1. LiCaAlO6H6 [R3, no. 146]: a learned potential, which relaxed it where DFT didn't volume after relaxation with a machine-learning potential only 7.99 Å3/atom, MLFF formation energy at the MLFF-optimized geometry -1.958 eV/atom, MLIP E_hull (MLIP-relaxed structure) 25 meV per atom
2. Mo2F7 [Cmcm]: r2SCAN+U magnetic moment per atom 0.11 μB per atom
3. NaLaVO4 [P4/nmm, no. 129]: r2SCAN+U ρ 4.86 g cm⁻³, energy above the lowest-energy combination of other phases 109 meV per atom
4. Ba2SbI [Fm-3m, no. 225]: r²SCAN ρ 5.55 g cm⁻³, energy above the lowest-energy combination of other phases 112 meV per atom, crystal binding energy relative to isolated atoms 3.54 eV/atom